DFT results

KLaFeCl6 (P312)
functional: GGA-PBEsol
magnetic moment per atom: 0.44 μB/atom

Bi4As2Se3 (P-3m1), +0.75% uniaxial strain along [1-100]
functional: rev-vdW-DF2
total energy per atom referenced to zero strain: 0.349 meV atom⁻¹
applied uniaxial stress (σ > 0 for tension): 0.541 GPa

Ag<sub>2</sub>GeSTe<sub>2</sub> (No. 36)
functional: DFT-LDA
remark: doubtful: it includes the strain energy of another functional's geometry
ΔE<sub>f</sub>: 0.03 eV per atom

InPd<sub>5</sub>Zr<sub>4</sub> (No. 123), -1% uniaxial deformation along [110]
functional: MACE-MPA-0 (machine-learned potential)
volume: 18.9 Å3/atom